Calculated properties

GGA-PBEsol run on (0001)-oriented β-Si3N4 with 6.0 NH2 and 6.0 NH surface species per nm², band of the umbrella of CH3 bonded to C (mixed with the wag of CH2 bonded to C and N; one mode per cell) at the reacting site after the step N-Hf(NH2)(NEtMe)2* + NH3 → N-Hf(NH2)2(NEtMe)* + HNEtMe (earlier: Hf(NEtMe)4 binds at N-H and loses NEtMe as HNEtMe, then NH3 replaces the grafted group's NEtMe with NH2, releasing HNEtMe), supercell cross-section 1.5 nm² (remark: not checked against measurements; the product may have lower forms; rough, from few k-points) finished: per-cell infrared absorption intensity summed over x and y in the surface plane = 0.2 km/mol
HSE06 ΔSCF on r²SCAN geometries run on sapphire (Al2O3), Ca–N defect pair (CaAl–NO), charge 0, atom: Ca with 5 O at 2.10 to 2.42 Å and 1 N at 2.21 Å, part of the defect (remark: such values missed their lab check, which had only other elements) finished: Ca 2p XPS chemical shift vs. Ca on the Al site (q = -1) = 1.15 eV
r²SCAN+rVV10//rev-vdW-DF2 run on transfer of one chlorine atom from Al(CH3)2Cl* to the surface, leaving Al(CH3)2*, on Al3Sc(111) (Al/Sc-terminated, 4.3 preadsorbed N(CH3)2/nm²), cell cross-section 1.16 nm^2 (remark: the same calculation in rev-vdW-DF2 missed its lab check on clean surfaces' barriers; the barrier may be far too high, as the path may not begin at the reactant's lowest pose; the surface itself rearranges; the layer rearranges into a higher form than its reference, and a lower one may exist; a lower path, on which other bonds change too, may exist; any barrier to entering the layer is left out) finished: transition-state energy referenced to the vapour-phase reactant = 0.01 eV
r2SCAN meta-GGA run on zircon-type HfSiO4, Ti–vacancy defect pair (TiHf–VO), charge state 0 (remark: such values missed their lab check, which had only other elements) finished: Hf 4f XPS binding energy shift from the pristine host (initial-state approximation, one atom 2.7 Å away from the defect center) = 0.21 eV
r2SCAN meta-GGA run on tausonite (strontium titanate), potassium atom occupying a titanium lattice site finished: K–O nearest-neighbour bond length for charge -1 = 2.30 angstrom, K dopant offset from the lattice site at q = -1 = 0.74 angstrom, K–O nearest-neighbour bond length for charge -3 = 2.24 angstrom, K dopant offset from the lattice site at q = -3 = 0.03 angstrom
r2SCAN meta-GGA run on In-Ga-Zn oxide (amorphous, 2:1:3 metal atomic ratio), O atom (bonded to 1 In, 2 Ga and 1 Zn; 3.99 Å from the defect) at interstitial H (charge +1; as a hydroxyl; nearest metals Zn at 2.4 Å, In at 2.5 Å, Zn at 2.7 Å, In at 2.7 Å and Ga at 3.0 Å) (remark: not checked against measurements; a learned potential made the glass; includes a lasting rearrangement of the glass; without the cell's charged background, about 0.2 eV higher per unit of positive charge; with the core hole its sign may differ) finished: O 1s binding energy shift in the initial-state approximation, relative to the O mean in the pristine film = 0.45 eV, O 1s binding energy shift in the initial-state approximation, relative to the same atom without the defect = 0.05 eV
r²SCAN on HSE06 geometries run on diamond cubic Si, Co interstitial (Co_{i}), S = 1/2 center, net charge 0, point symmetry ~D3d (remark: not HSE06's ground state) finished: total spin population on the Co atoms = 1.16 electrons, total spin population on the Si atoms = -0.16 electrons
r²SCAN ΔSCF on r²SCAN+rVV10 geometries run on clean (100) surface of copper, O atom (bonded to C, and to Cu of the surface) of intact adsorbed HCOOH, coverage = 0.99/nm2 (remark: not checked against measurements) finished: ΔBE(O 1s) vs. O bonded to C in HCOOH(g) (adsorbate-free surface work function Φ added) = -1.88 eV, O 1s BE shift, initial-state part (adsorbate-free surface WF added, reference: O bonded to C in gas-phase HCOOH) = 1.52 eV, electronic relaxation part of the work-function-corrected oxygen 1s XPS shift vs. O attached to C in HCOOH vapour (Φ of the adsorbate-free surface added) = -3.40 eV
r²SCAN ΔSCF on HSE06 geometries run on simulation model 2 of a non-crystalline SiO2 layer over non-crystalline InGaZnO4, Si atom (bonded to 4 O at 1.58 to 1.78 Å; 2.8 Å from the defect's centre; 5.4 Å into the amorphous SiO2 from the interface) at an O vacancy (charge +2; 5.7 Å into the amorphous SiO2 from the interface) in a stack (remark: atoms' shifts narrowly missed their lab check; one small model of the interface; atoms move off their sites; the frozen core made Si's shifts 12% too large in test molecules) finished: ΔBE(Si 2p) vs. the interior mean of defect-free amorphous SiO2 = 2.43 eV
ωB97X-D3(BJ) run on gaseous TeMePh, name: methyl(phenyl)tellurium finished: shortest center-to-ligand Te-C distance = 2.095 angstrom, longest Te–C distance from the central atom to a ligand = 2.117 angstrom, C-Te-C bond angle = 97 °
HSE06 on r²SCAN geometries run on amorphous InZnO_x (In/Zn = 1/1), In atom (bonded to 5 O at 2.09 to 2.38 Å), undefected host, quenched structure no. 7 (remark: such values missed their lab check, which had only other elements; a learned potential made the glass) finished: C_Q (e²qQ/h) of ¹¹⁵In = -206 MHz
HSE06 on r²SCAN geometries run on amorphous GaZnO_x (Ga/Zn = 1/5), Zn atom (bonded to 4 O; 2.45 Å from the defect) at interstitial H (charge -1; as a hydroxyl; nearest metals Ga at 2.4 Å, Zn at 2.4 Å, Zn at 2.8 Å, Zn at 3.0 Å and Zn at 3.1 Å) (remark: such values missed their lab check; a learned potential made the glass; metals trap two of the electrons, and in HSE06 such forms are almost never as stable as charge +1; includes a lasting rearrangement of the glass) finished: zinc-67 quadrupolar coupling C_Q = 19.2 MHz
r²SCAN+rVV10 run on NiSi(010) (clean surface, Pnma indexing, b = shortest axis), surface Ni atom (bonded to 5 Si, and to I of the adsorbate; 0.1 Å above the adsorbate-free surface's top heavy atom) beside reacted TiI4 (split into I2Ti (on Ni and Si), I (on Si) and I (on Ni)), coverage = 0.89/nm2 (remark: the thin slab distorts; the surface is metastable, as it has a lower form; other products may be lower) finished: shortest Ni-Si bond distance = 2.33 angstrom, longest Ni–Si bond length = 2.55 angstrom, interatomic distance of the Ni-I bond (substrate to adsorbate) = 2.64 angstrom
ωB97M-V//ωB97X-D3(BJ) run on abstraction Nb(CH3O)5(g) + O(g) → Nb(CH3O)4(HCHO)(g) + OH(g) (remark: this method missed its lab check on transition metals' reaction enthalpies) finished: ΔHr(T = 298 K) = -43.1 kJ/mol, ΔGr at 1 bar and 100 °C = -55.2 kJ/mol, ΔGr at 1 bar and 200 °C = -58.7 kJ/mol, ΔGr at 1 bar and 300 °C = -62.3 kJ/mol, ΔGr at 1 bar and 400 °C = -66.1 kJ/mol
PBEsol on HSE06 geometries run on A-type La2O3, Y–vacancy defect pair (YLa–VO), charge -1, spin 1/2, on the O site with 6 La at a mean 2.73 Å, about C1 symmetry, nucleus: La with 7 O at 2.31 to 2.77 Å, 3.96 Å from the atom with the most spin (remark: this charge is never the stable one; the defect's images may have set the spin's place) finished: site spin magnetisation (Voronoi-cell integration) = 0.009 electrons
ωB97M-V/C-PCM//B3LYP-D4 run on the aqueous cleavage of the Zr-N bond of Zr(OH)3-NHZr(OH)3 (a cluster model of the oxidised surface of a nitride of Zr) by water, 3 further explicit waters, in pure water, hydrolysis (remark: this method missed its lab check; rough, as its top isn't a saddle; the metal has fewer neighbors than in many solids, so may react far more easily than its film; the metal may hold too few waters; ωB97M-V's barriers on metals are below measured ones; forms with a further bridge, which can be much lower, were left out) finished: overall free-energy barrier ΔG‡ (25 °C, largest climb from the reactants or any earlier minimum) = 67.5 kJ/mol, log10 of the Eyring rate constant per bond (s⁻¹) in pure water at 25 °C = 1.0
r²SCAN+rVV10 run on vitreous Ga2O3, reaction Ga-O + H2 → Ga-H + H-O of one molecule with one Ga-O bond, before reaction, molecule adjacent to a single bond of length 1.79 Å selected for low TS energy, target Ga bound to 4 O, departing O bound to 2 Ga with a bond angle of 103° (remark: a learned potential made the glass; other bonds change too) finished: attacked-Ga Bader charge = 1.97 e, net Bader charge on the departing O = -1.29 e, net Bader charge on the reacting molecule's attacking H = -0.01 e, net Bader charge on the transferring H = 0.00 e
RPBE//rev-vdW-DF2 run on reaction NiO(iPr-dad)* → NiO* + iPr-dad* on Ni(111), iPr-dad: 1,4-diisopropyl-1,4-diazabutadiene (remark: this method puts whole depositions too far uphill) finished: reaction energy relative to isolated adsorbed species, without coadsorbate interactions = 0.87 eV
DD-r²SCAN run on HfO2 (Pca21), Al substituting for Hf (AlHf), total spin moment of 1 μB in the 0 charge state and 0 μB in the -1 charge state (remark: the same atoms are lower as another defect; the carrier changes its orbital on the way; from an extrapolated curve; such barriers missed their lab check, and real ones can be far lower) finished: classical barrier for hole capture at charge state -1 (configuration-coordinate diagram) = 0.00 eV
DLPNO-CCSD(T)/CBS//B3LYP-D4 plus ωB97M-V/SMD solvation run on the aqueous cleavage of the Si-H bond of Si(SiH3)3-H (a cluster model of silicon) by HF, 4 further explicit waters, etchant at 1 mol/L, associative path (remark: this method missed its lab check; the change with temperature is unreliable) finished: log10 of the per-bond transition state theory rate in s⁻¹ at 80 °C in 1 M etchant = -4.4
HSE06 hybrid DFT run on Ti substituting for W in an isolated 2H-WS2 monolayer biaxially compressed by 2% finished: equilibrium charge state at midgap = -1 e, upper limit of the stable charge-state range = 0.00 e, lower end of the range of stable charges = -2 e
r2SCAN meta-GGA run on TiB2 (P6/mmm), interstitial C, most stable site, C next to 2 B, host B displaced off the lattice sites, C taken from CH4 with release of H2 (remark: not checked against measurements) finished: solution energy without ZPE correction = 7.55 eV, ZPE-corrected solution energy = 7.04 eV
HSE06 hybrid DFT run on As_Si point defect near the interface of SiO2 on Si3N4, interface 2, depth 1.1 Å into a-SiO2, CN(N) = 1, CN(O) = 3 (remark: one site in one model; this method missed its lab check) finished: trap energy ET − EV for the +1/0 transition, with respect to the a-Si3N4 valence band = 0.93 eV, separation between the amorphous Si3N4 conduction-band edge and the +1/0 trap level, EC − Et = 3.51 eV, trap energy ET − EV for the +1/0 transition, with respect to the a-SiO2 valence band = 3.27 eV, separation between the amorphous SiO2 conduction-band edge and the +1/0 trap level, EC − Et = 4.21 eV, trap energy ET − EV for the 0/-1 transition, with respect to the a-Si3N4 valence band = 1.16 eV, separation between the amorphous Si3N4 conduction-band edge and the 0/-1 trap level, EC − Et = 3.28 eV
rev-vdW-DF2 run on the reaction CH3CH2CH2CH2* → CH3CH2CH2CH* + H* on Si-terminated HfSi(210) (axes b < c < a) (remark: not checked against measurements) finished: reaction energy relative to isolated adsorbed species, without coadsorbate interactions = -0.33 eV
r²SCAN molecular dynamics run on clean wurtzite ZnO(10-10) surface, recoil ejection of Zn from the surface, kick 25° from the outward normal at a random open azimuth to the Zn atom with 3 Zn-O bonds to the surface, 0.34 Å below the highest atom, 1.34 nm² cell at 0 K, single trajectory after a 9.671 eV recoil finished: pull-back force on Zn at 11.55 fs = 2.30 eV/Å, pull-back force on Zn at 22.68 fs = 3.82 eV/Å, pull-back force on Zn at 35.76 fs = 3.32 eV/Å, pull-back force on Zn at 51.78 fs = 2.51 eV/Å, pull-back force on Zn at 72.76 fs = 2.07 eV/Å, pull-back force on Zn at 102.76 fs = 0.57 eV/Å
DD-r²SCAN run on ZB GaAs, Fe substituting for Ga (FeGa), total spin moment of 5 μB in the 0 charge state and 4 μB in the -1 charge state (remark: such values missed their lab check) finished: emission linewidth at 0 K for electron capture by the 0 charge state = 0.10 eV, 0 K emission peak width (FWHM) for capture of a VBM hole by the -1 charge state = 0.10 eV
RPBE//rev-vdW-DF2 run on the reaction Ru(cymene)(chd)* → Ru(cymene)* + chd* on Ru(10-15) precovered with 5.9 O per nm², 1.69 nm² cell, chd: 1,3-cyclohexadiene, cymene: p-cymene (remark: the layer rearranges into a higher form than its reference, and a lower one may exist; an adsorbate's ring lies on the surface, and has nearly left its metal; an adsorbed state may be short-lived; it may split as it lands; the barrier may be far too high, as the path may not begin at the reactant's lowest pose; the search may have missed a lower arrangement of the layer; the reactant is unbound in this method, so this means little) finished: activation energy from the adsorbed reactant = 0.10 eV
RPBE//r²SCAN+rVV10 run on 5-fold site on the GaF3(01-12) surface, reaction Ga(N2H4)* + 3 F* → Ga vacancy + GaF3(N2H4)(g) at a top Ga atom (originally bonded to 5 F), 2.01 nm^2 surface supercell (remark: not checked against measurements) finished: etch product desorption energy = 2.59 eV
r²SCAN-D4//ωB97X-D3(BJ) run on gas-phase dissociative ionization e⁻ + CoCp(NMe3) → CoCp + NMe3⁺ + 2 e⁻ (remark: not checked against measurements) finished: thermochemical threshold at 0 K = 9.05 eV
G0W0@ωB97X-D3(BJ)//ωB97X-D3(BJ) run on gaseous FeCpCl(CO)2, name: dicarbonylchloro(cyclopentadienyl)iron (remark: not checked against measurements) finished: binding energy of occupied level 1 counted down from the HOMO, degenerate levels counted once = 8.3 eV, binding energy of occupied level 2 counted down from the HOMO, degenerate levels counted once = 8.9 eV, binding energy of occupied level 3 counted down from the HOMO, degenerate levels counted once = 9.0 eV, binding energy of occupied level 4 counted down from the HOMO, degenerate levels counted once = 10.1 eV, binding energy of occupied level 5 counted down from the HOMO, degenerate levels counted once = 10.2 eV, binding energy of occupied level 6 counted down from the HOMO, degenerate levels counted once = 10.3 eV
rev-vdW-DF2 run on reaction RuF5* → RuF4* + F* on Al-terminated RuAl(100) precovered with 5.6 CH3 per nm², cell cross-section 1.07 nm^2 (remark: this method missed its lab check on clean surfaces' barriers; the layer rearranges into a higher form than its reference, and a lower one may exist; any barrier to entering the layer is left out) finished: transition-state energy referenced to the vapour-phase reactant = -6.79 eV
r2SCAN meta-GGA run on Ni3Si (Pm-3m), K substituting for Ni (KNi) finished: QTAIM atomic charge q(K) = 0.46 e, local magnetic moment on K = 0 μB, trace of the relaxation volume tensor = 17.5 Å^3, d_min(K-Ni) = 2.59 angstrom, d_min(K-Si) = 2.73 angstrom